At the r2SCAN level, Cu2GaS3 in Cc shows a C44 of 23.5 GPa, a C55 of 29.2 GPa, a C66 of 38.2 GPa, a C15 of 12.6 GPa, a C25 of -13.3 GPa and a C35 of -1.1 GPa. At the r2SCAN level, ZnPd6Sr2B in R-3m shows a R(450 nm) of 51 %, a R(550 nm) of 56 %, a R(633 nm) of 56 % and a R(650 nm) of 56 %. According to r²SCAN+rVV10, C4H2F2N2O3 in P212121 has a mean atoms-in-molecules (AIM) charge on C of 1.62 e, a mean atoms-in-molecules (AIM) charge on H of 0.53 e, a mean atoms-in-molecules (AIM) charge on O of -1.19 e, a mean atoms-in-molecules (AIM) charge on N of -1.31 e and a mean atoms-in-molecules (AIM) charge on F of -0.66 e. At the r2SCAN level, IrMgGe in P4/nmm shows a computed electronic band gap of 0.00 eV. According to r²SCAN+rVV10, Rb2SnTe2 in Cmc21 has an atomic volume of 41.5 Å³ per atom. According to r²SCAN+rVV10, YSrLiSe3 in C2/m has a V_zz(Li) of -0.11 ×10²¹ V/m², a Li-site field-gradient asymmetry parameter of 0.38, a magnitude of the Li quadrupole coupling constant of 0.107 MHz, a highest nuclear quadrupole resonance frequency of lithium of 0.055 MHz, a V_zz(Sr) of 3.05 ×10²¹ V/m² and a Sr-site field-gradient asymmetry parameter of 0.05. According to r2SCAN, Pd3GeSe in Pmc21 has a mean atoms-in-molecules (AIM) charge on Pd of -0.10 e, a mean atoms-in-molecules (AIM) charge on Ge of 0.54 e and a mean atoms-in-molecules (AIM) charge on Se of -0.24 e. At the r2SCAN level, Sn2CuHf in P4/nmm shows a magnitude of the Cu quadrupole coupling constant of 0.628 MHz and a highest nuclear quadrupole resonance frequency of copper of 0.314 MHz.